trigonal Zn₂NCl (P3m1, no. 156) was studied in PET-OMAD-S+D3(BJ) (machine-learned potential), where its bulk modulus B equals 58 GPa. InGaN2 (P-4m2) was studied in PBEsol+D3(BJ), where its bulk modulus B equals 172 GPa. monoclinic Zn₅MgO₆ (C2, no. 5) was studied in MACE-MPA-0 (machine-learned potential), where its bulk modulus B equals 127 GPa. monoclinic SnSi₂ (Cm, no. 8) was studied in PET-OMAD-S (machine-learned potential), where its bulk modulus B equals 66 GPa.